Computed values

| Formula | Space group | System | Theory | Remark | Result |
|---|---|---|---|---|---|
| YBr | P-3m1 | - | r2SCAN+D3(BJ) | - | lattice constant a 3.761 Å; lattice constant c 9.986 Å; density 4.583 g/cm³; mean distance to the nearest neighbour 2.908 Å; mean spacing of the layers 9.986 Å |
| Pb7SbS8 | Cm | close pair | SevenNet-0 (machine-learned potential) | - | interaction energy of the pair (negative for attraction) 0.111 eV |
| beta-Si₃N₄ | - | neutral v_{N} defect (site 2 of 2), cell size N_atoms = 28 | PW91 | doubtful | net spin moment of the cell 0.288 μB; largest spin moment on one atom 0.042 μB |
| (112̄0) Mg₃P₂ surface | P3̄m1, #164 | slab thickness = 12.4 Å | PBEsol | - | ionization energy 4.32 eV |